Calculated properties

HSE06 gives N substituting for O, with H added, near the a-Al₂O₃/a-InGaZnO₄ interface (2.7 Å from interface 1 on the amorphous Al₂O₃ side) (remark: one site in one model; includes a wider rearrangement of the stack; not checked against measurements) an energy to release H to an interstitial site 5.2 Å into amorphous Al₂O₃, Fermi level at the CBM of amorphous InGaZnO₄ of 0.54 eV.